DFT (PBEsol) gives SnTiF6 in Fm-3m, no. 225 a heat of formation of -2.96 eV atom⁻¹.
MACE-MPA-0 (machine-learned potential) predicts that Y3CoAg2 in P4/mmm, no. 123 has a heat of formation of -0.27 eV atom⁻¹.
r²SCAN-L predicts that ZrCu4Mg in F-43m, no. 216 has a heat of formation of -0.15 eV atom⁻¹.
MACE-MPA-0 (machine-learned potential) gives Ca2Mg2SiGe in Pmc21, no. 26 a heat of formation of -0.51 eV atom⁻¹.
BEEF-vdW predicts that Ag3InGa2Se6 in C2/m, no. 12 has a heat of formation of -0.29 eV atom⁻¹.
DFT (PBEsol) predicts that CrAu2 in Pnma (remark: not the ground state) has a heat of formation of 0.20 eV atom⁻¹.
DFT (PBEsol) gives Ru2VO6 in P-421m, no. 113 a heat of formation of -1.57 eV atom⁻¹.
SevenNet-l3i5+D3(BJ) (machine-learned potential) predicts that dimagnesium silicate (Mg2SiO4) in P-3m1, no. 164 has a heat of formation of -2.84 eV atom⁻¹. As measured, Mg2SiO4 (forsterite, Pnma) has a formation enthalpy of -2178 kJ/mol, or -3.225 eV/atom (298 K).
r²SCAN+rVV10 gives Mg2Ag3Cd3 in P-6m2 (remark: doubtful: it includes the strain energy of another functional's geometry) a heat of formation of -0.12 eV atom⁻¹.
TPSS predicts that Au3In2 in P-3m1 (remark: doubtful: it includes the strain energy of another functional's geometry) has a heat of formation of -0.13 eV atom⁻¹.
MACE-MPA-0 (machine-learned potential) gives Ge6SnSSe6 in R3m, no. 160 a heat of formation of -0.24 eV atom⁻¹.
PET-OMAD-S (machine-learned potential) gives Hg2Mg2S3Te in Cm, no. 8 a heat of formation of -0.67 eV atom⁻¹.
MACE-MPA-0 (machine-learned potential) gives Sr2Ag2Bi2Se3S3 in Pm a heat of formation of -0.86 eV atom⁻¹.
DFT (r2SCAN) gives Sr2RuRhO6 in R-3, no. 148 a heat of formation of -2.02 eV atom⁻¹.
MACE-MPA-0 (machine-learned potential) predicts that carbon monoxide (CO) in Fm-3m, no. 225 (remark: doubtful: it includes the strain energy of another functional's geometry) has a heat of formation of 2.22 eV atom⁻¹.
DFT (PBEsol) predicts that PdPt3Ge8 in Pm-3m has a heat of formation of -0.32 eV atom⁻¹.
DFT (LDA) gives Cr4Sn in I4/m, no. 87 (remark: doubtful: it includes the strain energy of another functional's geometry) a heat of formation of 0.19 eV atom⁻¹.
DFT (r2SCAN) gives Sr2TaPt4Si3 in P-4m2 a heat of formation of -0.87 eV atom⁻¹.
LAK predicts that Ti5CoSi2 in P-4m2, no. 115 (remark: doubtful: it includes the strain energy of another functional's geometry) has a heat of formation of -0.32 eV atom⁻¹.
TM gives AgSnGe2Te4 in P2/m, no. 10 (remark: doubtful: it includes the strain energy of another functional's geometry) a heat of formation of -0.10 eV atom⁻¹.
DFT (PBEsol) predicts that BaSrMn4O8 in P-31m, no. 162 has a heat of formation of -1.96 eV atom⁻¹.
DFT (LDA) predicts that Ti6GaN in R-3, no. 148 (remark: doubtful: it includes the strain energy of another functional's geometry) has a heat of formation of -0.77 eV atom⁻¹.
HSE06+D3(BJ) predicts that NbMo3S4Se4 in P-6m2, no. 187 (remark: doubtful: it includes the strain energy of another functional's geometry) has a heat of formation of -0.91 eV atom⁻¹.
MS2 predicts that AuAlGeSe4 in I-4, no. 82 has a heat of formation of -0.41 eV atom⁻¹.
DFT (r2SCAN) gives Ti4VC2N3 in R3m (remark: doubtful: it includes the strain energy of another functional's geometry) a heat of formation of -1.46 eV atom⁻¹.
DFT (PBEsol) gives Ga7Bi3As2Sb2 in R3m, no. 160 a heat of formation of -0.06 eV atom⁻¹.
optB88-vdW gives Ag4CuIn5 in P3m1, no. 156 (remark: doubtful: it includes the strain energy of another functional's geometry) a heat of formation of 0.12 eV atom⁻¹.
rMS-RPBEl predicts that RuGaO4 in P21/c, no. 14 (remark: doubtful: it includes the strain energy of another functional's geometry) has a heat of formation of -1.06 eV atom⁻¹.
MACE-MPA-0 (machine-learned potential) gives Tl2O6BrCl in R3m, no. 160 a heat of formation of -0.46 eV atom⁻¹.
PET-OMat-S (machine-learned potential) gives Co5Al4Sn in P4/mmm a heat of formation of -0.43 eV atom⁻¹.
DFT (PBEsol) gives tin ditelluride (SnTe2) in I4/mcm, no. 140 a heat of formation of -0.12 eV atom⁻¹.
MACE-MPA-0 (machine-learned potential) gives Pb2Hg3SSe4 in R3m, no. 160 a heat of formation of -0.32 eV atom⁻¹.